Calculated properties

| compound | space group | functional | remark | result |
|---|---|---|---|---|
| TaWS2Se2 | #156 | HSEsol | - | theoretical band gap 0.00 eV |
| PtNbSe4 | #10 | r2SCAN+D3(BJ) | without LO-TO splitting | top optical phonon 244 cm-1 |